Computed values

Crystal	System	Functional	Remark	Result
EtNH2 adsorbed on fluorinated monoclinic HfO2(-111), with 18.3 F per nm²	undissociated, 0.76 molecules/nm²	r2SCAN+rVV10	the surface is metastable, as it has a lower form; a bond of the surface opens	net QTAIM charge of the adsorbate 0.16 e; ΔE$_{vac}$ on adsorption -0.70 eV
clean tungsten (110) surface	tetrakis(tert-butoxo)hafnium adsorbed on a full inhibitor layer of acetic acid (bound by AcOH → C2H3O2* + ½ H2; 7.4 per nm²), less one molecule per cell,, surface cell area 1.48 nm²	transition-state theory on optB88-vdW//r2SCAN+rVV10	not checked against measurements; with estimated vibrations	log10 of the rate constant for non-dissociative desorption in s⁻¹ at 150 °C 11.5
Pca2₁ ZrO$_{2}$ with 18.8% Al on cation sites, compensated by vacancies on 4.69% of O sites	unstressed, one Zr$_{26}$Al$_{6}$O$_{61}$ special quasi-random structure, single-domain, long axis labelled 1, positive 3 along the polarization relative to the fluorite parent phase	r2SCAN meta-GGA	not checked against measurements; the polar phase is strongly distorted	stress-form piezoelectric constant (e31) -0.44 C m⁻²; stress-form piezoelectric constant (e32) -1.03 C m⁻²; stress-form piezoelectric constant (e15) 0.00 C m⁻²; stress-form piezoelectric constant (e24) 1.13 C m⁻²
a-InGaZnO (In:Ga:Zn = 1:2:1)	O atom (bonded to 1 In, 1 Ga and 2 Zn at 1.86 to 2.49 Å), pristine structure from quench run 1	HSE06 on r2SCAN geometries	such values missed their lab check; a learned potential made the glass	¹⁷O QCC (C_Q) -4.34 MHz